Simulation summary

Within r2SCAN, Au₄GaGe in P2/m is found to have a DOS(EF) (with SOC) of 0.31 per eV per atom.
Within r2SCAN, Zr₄IrSi in P4/mcc is found to have a DOS(EF) (with SOC) of 1.05 per eV per atom and a cohesive energy with SOC of 6.29 eV per atom.
Within r2SCAN+rVV10, Sn₃PSe₂ in I4/mmm is found to have a DOS(EF) (with SOC) of 0.35 per eV per atom.
Within r2SCAN, Gd2YMg3AuGa2 in Amm2 is found to have a DOS(EF) (with SOC) of 0.39 per eV per atom.
Within r2SCAN, MnPt₅Si in P4/mmm is found to have a DOS(EF) (with SOC) of 0.55 per eV per atom and a cohesive energy with SOC of 5.39 eV per atom.
Rh₄Ir₅ in Immm was studied in r2SCAN, where its DOS(EF) (with SOC) equals 0.94 per eV per atom and its cohesive energy with SOC equals 5.92 eV per atom.
Ba₂SrCaAu in P4/mmm was studied in r2SCAN, where its DOS(EF) (with SOC) equals 0.74 per eV per atom.
Within r2SCAN, Nb₅PdAu₄ in P4/mmm is found to have a DOS(EF) (with SOC) of 0.74 per eV per atom.
Within r2SCAN, Pd₂In₂Sn in Pmmn is found to have a DOS(EF) (with SOC) of 0.28 per eV per atom.
Ta3VFe2 in P4/mmm was studied in r2SCAN, where its DOS(EF) (with SOC) equals 0.55 per eV per atom and its cohesive energy with SOC equals 6.12 eV per atom.
Within r2SCAN+rVV10, ordered Ba₂Sb₀.₅P₀.₅ in P4/mmm is found to have a DOS(EF) (with SOC) of 0.49 per eV per atom.
Within r2SCAN, CaPtInGa in Cmc2₁ is found to have a DOS(EF) (with SOC) of 0.40 per eV per atom.
ScAsTe in P4/nmm was studied in r2SCAN, where its DOS(EF) (with SOC) equals 0.32 per eV per atom.
Within r2SCAN, RbAu4In2 in I4/mcm is found to have a DOS(EF) (with SOC) of 0.27 per eV per atom.
Within r2SCAN, Ta₃NbGe₂C₂ in P3m1 is found to have a DOS(EF) (with SOC) of 0.29 per eV per atom.
Within r2SCAN, Pd₄Zn₂GaSn in P4/mmm is found to have a DOS(EF) (with SOC) of 0.37 per eV per atom.
MgZrAu₂Ga₂ in P-6m2 was studied in r2SCAN, where its DOS(EF) (with SOC) equals 0.25 per eV per atom.
Ba₆Au₃Br₂ in C2/m was studied in r2SCAN, where its DOS(EF) (with SOC) equals 0.58 per eV per atom.
Hf₂PdPt₃ in Pmc2₁ was studied in r2SCAN, where its DOS(EF) (with SOC) equals 0.26 per eV per atom.
Within r2SCAN, La6RhIr2Au in R3 is found to have a DOS(EF) (with SOC) of 0.66 per eV per atom.
K₂Ni₂NpSe₄ in C2/m was studied in r2SCAN, where its DOS(EF) (with SOC) equals 0.35 per eV per atom.
Within r2SCAN, Zr₂Ta₃Ir in P6₃/mmc is found to have a DOS(EF) (with SOC) of 0.59 per eV per atom and a cohesive energy with SOC of 7.11 eV per atom.
Ta₂Ru₅Ge in Pbam was studied in r2SCAN, where its DOS(EF) (with SOC) equals 0.54 per eV per atom.
AlRuIrO₆ in P-31c was studied in r2SCAN, where its DOS(EF) (with SOC) equals 0.43 per eV per atom and its cohesive energy with SOC equals 5.27 eV per atom.
Mg₆InBi₅ in P-1 was studied in r2SCAN+rVV10, where its DOS(EF) (with SOC) equals 0.32 per eV per atom.
CoRuRh₂Ir₄ in P2/m was studied in r2SCAN, where its DOS(EF) (with SOC) equals 1.01 per eV per atom and its cohesive energy with SOC equals 5.85 eV per atom.
Within r2SCAN+rVV10, CuTaTe₃ in Pnma is found to have a DOS(EF) (with SOC) of 0.14 per eV per atom.
Within r2SCAN, Sc₂IrCu in Fm-3m is found to have a DOS(EF) (with SOC) of 0.47 per eV per atom and a cohesive energy with SOC of 5.31 eV per atom.
Within r2SCAN, Ca₂Au₇Zn in P-4m2 is found to have a DOS(EF) (with SOC) of 0.40 per eV per atom.
Within r2SCAN, HfMnCu₄ in F-43m is found to have a DOS(EF) (with SOC) of 0.62 per eV per atom and a cohesive energy with SOC of 4.27 eV per atom.
Within r2SCAN+rVV10, Y₄Sb₂TeSe in P2/m is found to have a DOS(EF) (with SOC) of 0.38 per eV per atom.
BaAg₃Sn in I4mm was studied in r2SCAN, where its DOS(EF) (with SOC) equals 0.36 per eV per atom.